Computed values

| formula | functional | remark | hopping barrier on the upper terrace [eV] | hopping barrier along the step's foot [eV] | barrier for descending the step by a hop, from its upper edge [eV] | Ehrlich-Schwoebel barrier by a hop (descent saddle less terrace saddle) [eV] |
|---|---|---|---|---|---|---|
| Al/Os(0001) (single adatom, B step, triangular microfacet) | GGA-PBEsol | the same calculation in r2SCAN+rVV10 missed its lab check on barriers | 0.256 | 0.237 | 0.392 | 0.292 |